PBEsol+DMFT predicts that Ni2PtPdGe2 [P4mm] has a largest lasting moment of a d shell in the paramagnet of 0.019 μB, a largest instantaneous moment of a d shell of 0.965 μB and a mass enhancement of the quasiparticles of 1.120. PBEsol+DMFT gives NiPtFe6 [P4/mmm] (P4/mmm order with 67% unlike pairs) a largest lasting moment of a d shell in the paramagnet of 2.173 μB and a largest instantaneous moment of a d shell of 2.553 μB.